{"compound": "ordered Ge0.5Si0.5O2(010) slab", "space_group": "Cmmm", "system": "d_slab = 9.2 Å", "method": "PET-OMat-S (machine-learned potential)", "surface energy [J/m²]": 1.00}
{"compound": "Au", "space_group": "Im-3m", "system": "(110) surface, 4.6 Å film", "method": "PET-OMat-S (machine-learned potential)", "surface energy [J/m²]": 0.77, "expt.": "Au (Fm-3m): mean surface energy 1.41 J/m² (at melting point, in vacuum, zero creep)"}